According to r2SCAN, Cd2SSe [I41/amd] has a volume of 21.6 Å³ per atom.
At the rVV10 level, Bi2Te2Se [Cm] shows a volume of 34.6 Å³ per atom.
At the r2SCAN level, Ca2Pd2Bi [P4/mbm] shows a volume of 23.0 Å³ per atom.
According to MACE-MPA-0 (machine-learned potential), MgYPd5P2 [P4/mmm] has a volume of 16.1 Å³ per atom.
At the PET-OMat-S (machine-learned potential) level, Au8CuGe2 [C2/m] shows a volume of 17.9 Å³ per atom.
According to LDA, Cs2CdSbH [P2_1/m] has a volume of 34.7 Å³ per atom.
At the TM level, Zr4GaCo [I422] shows a volume of 18.9 Å³ per atom.
At the r²SCAN+D3(BJ) level, CaY2O2 [I4/mmm] shows a volume of 26.0 Å³ per atom.